Simulation summary

[r2SCAN] Li2CaSnS4 (space group I-42m): magnetization M = 0.0 μB/atom
[r2SCAN] Bi2 Br1 Si1 Y4 (space group I4/mmm): magnetization M = 0.0 μB/atom
[r2SCAN] delafossite LaCuO₂: magnetization M = 0.0 μB/atom
[r2SCAN+rVV10] SrCaO2 (space group R-3m): magnetization M = 0.0 μB/atom
[r2SCAN+D4] As2Te2Se (space group R-3m): magnetization M = 0.0 μB/atom
[r2SCAN+rVV10] chalcopyrite LiInTe2 (space group I-42d): magnetization M = 0.0 μB/atom
[r2SCAN+rVV10] sodium calcium nitride (NaCa₂N) (space group R-3m): magnetization M = 0.0 μB/atom
[HSE06] Ga1 N2 P1 (space group P2₁): magnetization M = 0.0 μB/atom
[r2SCAN] radium magnesium nitride (RaMg₂N₂) (space group I4/mcm): magnetization M = 0.0 μB/atom
[r2SCAN+rVV10] K4 Sb1 Te7 (space group P-4m2): magnetization M = 0.0 μB/atom
[HSE06] Li1 S1 Te2 Zr2 (space group R-3m): magnetization M = 0.0 μB/atom
[r2SCAN] Pd-Be compound PdBe₅ (space group F-43m): magnetization M = 0.0 μB/atom
[r2SCAN+D4] Br1 P1 S1 (space group Ama2): magnetization M = 0.0 μB/atom
[r2SCAN+rVV10] potassium sodium lutetium fluoride (KNaLuF₅) (space group Ama2): magnetization M = 0.0 μB/atom
[r2SCAN] tetragonal strontium stannate (space group I4/mcm): magnetization M = 0.0 μB/atom
[r2SCAN+rVV10] thallium barium bismuth sulfide (TlBa₂BiS₄) (space group Cm): magnetization M = 0.0 μB/atom
[r2SCAN] B2 Li3 O6 Sc1 (space group C2): magnetization M = 0.0 μB/atom
[PBE0] Li2GeO3 (space group C2/c): magnetization M = 0.0 μB/atom
[r2SCAN] BaFe2Al6Si3 (space group P6/mmm): magnetization M = 0.0 μB/atom
[r2SCAN] Cu-Be compound CuBe (space group P2₁3): magnetization M = 0.0 μB/atom
[r2SCAN] NbVAs (space group P-62m): magnetization M = 0.0 μB/atom
[HSE06] calcium lead oxide (Ca₃PbO₄) (space group Pm-3m): magnetization M = 0.0 μB/atom
[rev-vdW-DF2] lithium hydride (Li₃H₂) (space group P6₃/mmc): magnetization M = 0.0 μB/atom
[HSE06+D3] Y2CI2 (space group P-3m1): magnetization M = 0.0 μB/atom